{"formula": "B1 thorium monocarbide", "xc": "DFT-PBEsol", "volume [Å^3/atom]": 19}